[r²SCAN+rVV10 with HSE06 band edges] hexagonal WN(10-10)/cubic BaS(100) interface (remark: this method failed a lab check: a barrier's change between two metals on one substrate): Schottky barrier Φ_n = 1.30 eV, Schottky barrier Φ_p = 1.76 eV
[r²SCAN+rVV10 with HSE06 band edges] WC-type MoP(10-10)/tetragonal XeIF7(001) interface (remark: this method failed a lab check: a barrier's change between two metals on one substrate): Schottky barrier Φ_n = 0.64 eV, Schottky barrier Φ_p = 4.06 eV